Computed values

formula; case; method; remark; result
MgAl2O4 glass; reaction Al-O + H2O → Al-OH + H-O of one molecule with one Al-O bond, for a representative 1.82 Å bond between the Al under attack (bound to 5 O) and the leaving-group O (bound to 2 Al and 1 Mg, at 98° and 116° to the bond); r2SCAN+rVV10; "this method missed its lab check on reaction energies; a learned potential made the glass; other bonds change too; the search is unsure in glasses with a metal; the molecule falls apart with no barrier; includes a lasting rearrangement of the glass"; energy of reaction from the separated gas molecule and glass, negative when energetically favored 0.24 eV
the reaction PtCl2(CO)2* + H* → PtCl(CO)2* + HCl* on Si-terminated PtSi(011) (axes b < a < c); -; harmonic transition-state theory on optB88-vdW//rev-vdW-DF2; "the same calculation in rev-vdW-DF2 missed its lab check on barriers; a bond is so stretched that an adsorbate may be little more than its pieces; further bonds break past the saddle"; log10 of the reverse rate constant in s⁻¹ at 300 °C, per site at unit coverages 10.9
clean W(110); "reaction WCl5 → WCl4* + Cl* at a full inhibitor layer of bis(dimethylamino)dimethylsilane (bound by SiMe2(NMe2)2 → SiC4H12N* + C2H6N*; 1.3 per nm²), surface cell area 1.48 nm²"; optB88-vdW//r2SCAN+rVV10; "not checked against measurements; the top may be a constrained point on the way into the layer"; apparent activation energy relative to the separated reactants -1.03 eV
low-density a-InGaZnO4 (ρ = 5.24 g/cm³); "O atom (bonded to 2 In and 1 Ga; 2.68 Å from the defect) at an O vacancy (charge 0; the missing O was bonded to 1 Ga and 3 Zn; nearest metals Ga at 1.6 Å, Zn at 1.7 Å, Zn at 2.5 Å, Zn at 2.6 Å and Zn at 3.7 Å)"; r²SCAN; "not checked against measurements; a learned potential made the glass; with the core hole its sign may differ"; "initial-state O 1s core-level binding energy shift relative to the O average in the defect-free film -0.01 eV; initial-state contribution to the O 1s binding energy shift, referenced to the same atom with no defect present -0.13 eV"
Re at the Cu(111)/β-Si3N4(0001) coincidence interface; 1 solute per 0.50 nm², 9:1 surface unit cell match, twist angle 0°, Si3N4 strain -0.3% and -0.3%; r²SCAN; "not checked against measurements; an idealized interface, with no sites tried inside the Si3N4; the conductor would break within itself first; the fracture surfaces are metastable"; free-surface segregation energy of a solute from a substitutional site in bulk Cu to the Cu fracture surface (negative if bound) 0.08 eV
[Co(NO3)(H2O)5]⁺(aq) = [Co(NO3)(OH)(H2O)4](aq) + H⁺(aq); ligand, in any protonation state: nitrate; PBE0-D3(BJ)/SMD//B3LYP-D4 with 12 explicit outer waters; "the same calculation in ωB97M-V/SMD missed its lab check; the method's mean absolute error on like measurements is 2.2 log units"; pKa (25 °C) 6.3
transition state in the aqueous cleavage of the Si-O bond of Si(CH3)3-OSi(OH)3 (a cluster model of a silylated oxide or low-k film) by water (helped by NH3); "3 further explicit waters, etchant at 1 mol/L, direct path with no adduct; at this point: Si-O forms, Si-O breaks and H transfer"; B3LYP-D4/C-PCM; -; "silicon–oxygen separation along the bond to the leaving group 1.927 Å; abs(ν_imag) 708 cm⁻¹; d(Si–O) of the forming bond 1.977 Å; angle between the incoming and leaving groups at the reaction center 177 °"
O vacancy in amorphous In–Ga–Zn–O with a cation ratio In:Ga:Zn of 1:1:4; EF at CBM, ½O2 as reference state, 156-atom structure no. 6; HSE06 (relaxed in HSE06); "a learned potential made the glass; not checked against measurements"; "formation energy of the most favorable site in the +2 charge state 2.17 eV; formation energy of the most favorable site in the 0 charge state 2.76 eV"